Crystal & Space group & Theory & E_f [eV atom⁻¹] \\
\hline
monoclinic Sr3BiMnFeTa2O12 & Cc, no. 9 & r2SCAN & -2.72 \\